DFT results

rVV10 gives a nanosheet of SbAsTe₃ (Pnma) (1 layer) a formation energy of 0.08 eV per atom. GFN1-xTB (tight binding) predicts that Ti₁₂O₂₃Cl (Fmm2) has a theoretical largest energy gap near the Fermi level of 1.789 eV and a theoretical energy gap between occupied and unoccupied states of 0.000 eV. GGA-PBEsol gives Bi_Sb in anti-Th3P4-type Y₄Sb₃ (1 in 12) a ΔE_sub of 0.56 eV. HSE gives the (001) facet of Ag₂SeO₄ (Fddd) (6.3 Å film) an average nearest-neighbor distance of 1.855 angstrom, a distance between the top and bottom atomic planes of the slab of 5.119 angstrom and a closest atom–atom distance of 1.644 angstrom. r²SCAN predicts that In₂Al₂As₂PSb (Cm) has a volume per atom of 26.3 Å³ per atom. rMS-RPBEl predicts that Ti₁₅FeIn₈N₈ (P3m1) has a N(E) within ~0.4 eV of E_F of 0.500 states/eV per atom, a degree of spin polarisation around E_F of -5.97 % and a max. atomic spin moment m_s of 2.637 μ_B. r²SCAN gives Pd₅Au (Cmmm) a N(E) within ~0.2 eV of E_F of 1.659 states/eV per atom. GGA-PBEsol predicts that As_Sn (site 1 of 6) in Sn₃Ge₂ (C2) (1 in 18) has a ΔE_sub of 0.24 eV.